C-doped Σ9 (114)[1-10] symmetric tilt grain boundary in bcc W, interstitial site, solute coverage 1.17 atoms/nm² | r2SCAN | minimum C-W distance: 2.19 Å | Bader charge of the C solute: -1.65 e | increase in normal expansion over the pure, solute-free grain boundary: 0.03 Å